Calculated properties

When a C-on-As substitution in α-As2Te3 (C2/m) (4i site, CN = 3 (Te), mean d = 2.67 Å) is calculated with r²SCAN+rVV10 with HSE06 band edges (remark: a lower state may be missing; this method missed its lab check), the most positive stable charge state is 1 e.
When the chlorine–argon neutral-atom pair in isolation (lowest-energy state found, separate α and β spatial orbitals) is calculated with scalar-relativistic r²SCAN, the net number of unpaired spins at a separation of 0.15 Å is 3, the net number of unpaired spins at a separation of 0.2 Å is 3, the net number of unpaired spins at a separation of 0.25 Å is 3, the net number of unpaired spins at a separation of 0.3 Å is 3, the net number of unpaired spins at a separation of 0.35 Å is 1 and the net number of unpaired spins at a separation of 0.4 Å is 1.
When one Ag atom on free-standing monolayer 1H-WS2 with two neighbouring empty S columns is calculated with r²SCAN+rVV10 (remark: this method missed its lab check), the adsorption energy at the most stable site, relative to the isolated atom (positive = bound) is 2.71 eV, the relative energy of the permeation transition state (reference: isolated atom) is 0.64 eV, the adsorption energy at the most stable site relative to bulk Ag, negative if more stable than the bulk is 0.45 eV, the transition-state energy for passing through the sheet, relative to bulk Ag is 3.81 eV, the relative energy of the deepest site (zero: adatom on pristine sheet) is -2.01 eV and the transition-state energy of through-layer migration, adatom on the pristine layer as reference is 1.35 eV.
When the aq. reaction forming Ti(NH2)4 plus Ti(NH2)3(OOH) from H2O2 plus Ti(NH2)3(NHTi(NH2)3) (1 M in pure H2O, no dissociation, no explicit solvent waters) is calculated with DLPNO-CCSD(T)/CBS//B3LYP-D4 plus ωB97M-V/SMD solvation (remark: checked against only a few measurements), the reaction free energy at 25 °C is -17.1 kJ/mol.
We ran r²SCAN ΔSCF on an In atom (neighbours O at 2.07, 2.12, 2.16, 2.22, 2.42 and 2.48 Å; nearest metal Ga at 3.01 Å; 2.65 Å from the defect) at an O vacancy (charge +2; the missing O was bonded to 2 In and 1 Ga; nearest metals Ga at 2.5 Å, In at 2.5 Å, In at 2.6 Å, Ga at 2.7 Å and In at 3.4 Å) in amorphous In-Ga-O with In:Ga = 1:1 (remark: not checked against measurements; a learned potential made the glass; without the cell's charged background, about 0.2 eV higher per unit of positive charge) and found that its In 3d chemical shift in binding energy, referenced to the average of all In sites in the defect-free film is 0.42 eV.
We ran DFT (r2SCAN) on a Ga atom (bonded to 5 O at 1.86 to 2.16 Å) in amorphous oxide with a metal composition of In:Ga:Zn = 1:4:1 (quenched sample no. 2, free of defects) (remark: such values missed their lab check; a learned potential made the glass) and found that its C_Q(⁷¹Ga) is 11.8 MHz and its electric-field-gradient (EFG) asymmetry η is 0.60.
We ran rev-vdW-DF2 on Pt in place of one Ni atom 0.2 Å below the Al/Ni-terminated NiAl(110) surface and found that its Pt height above the topmost atoms of the clean surface is -0.08 Å, its off-center displacement of Pt is 0.12 Å, its minimum Pt–Al interatomic distance is 2.52 Å, its minimum Pt–Ni interatomic distance is 2.90 Å, its Pt Bader charge is -2.47 e and its Δr_max (host atoms) is 0.07 Å.
When an H atom (neighbours In at 1.85 Å (which has 5 O), In at 1.93 Å (4 O); nearest O at 2.67 and 2.91 Å) at an O vacancy holding one H (charge -1; as H on metal; the missing O was bonded to 4 In; nearest metals In at 1.9 Å, In at 2.0 Å, In at 2.3 Å, In at 2.3 Å and Ga at 3.5 Å) in amorphous oxide with a metal composition of In:Ga:Zn = 3:1:2 is calculated with HSE06 on r²SCAN geometries (remark: such values missed their lab check, which had only other elements; a learned potential made the glass; metals trap two of the electrons, and in HSE06 such forms are almost never as stable as charge +1), the C_Q(²H) is 0.066 MHz and the electric-field-gradient (EFG) asymmetry η is 0.14.
When the Co interstitial in diamond cubic Si (charge +1, spin 1, about Td symmetry, nucleus: Si with 4 Si at 2.36 to 2.39 Å and 1 Co at 2.74 Å, 2.74 Å from the atom with the most spin, mean of 6 alike) is calculated with DD-PBE0 on HSE06 geometries, the spin density integrated over the atom's Voronoi cell is 0.001 electrons.
We ran scalar-relativistic MP2 on the carbon–bismuth neutral-atom pair in isolation (head-on impact, CM-frame energies, lowest electronic state obtained) (remark: not checked against measurements; lacks spin-orbit coupling, which matters here) and found that its closest-approach distance at 1 eV is 1.581 Å, its closest-approach distance at 3 eV is 1.506 Å, its closest-approach distance at 10 eV is 1.359 Å, its closest-approach distance at 30 eV is 1.168 Å and its closest-approach distance at 100 eV is 0.913 Å.
When the reaction AlCl3(py)2* + 3 H* (on O) → Al vacancy holding 3 H + AlCl3(py)2(g) (py = pyridine) at a top Al atom (originally bonded to 3 O) on pristine α-Al2O3(0001) (1.37 nm² surface cell) is calculated with ωB97M-V//r²SCAN+rVV10 (remark: not checked against measurements; a state may be metastable; crowded by its periodic images), the etch product desorption energy is 2.78 eV.
We ran DFT (r2SCAN) on a Ti-on-Hf substitution in orthorhombic HfO2 (Pca21) (spin-polarized, total moment 0 μB at charge state 0 and 1 μB at charge state -1) (remark: such barriers missed their lab check, and real ones can be far lower) and found that its electron capture barrier Eb (classical, CCD, initial charge state q = 0) is 0.15 eV, its Marcus electron-capture barrier, q = 0 is 0.13 eV, its hole capture barrier Eb (classical, CCD, initial charge state q = -1) is 1.82 eV and its Eb (Marcus), hole capture, q = -1 is 1.45 eV.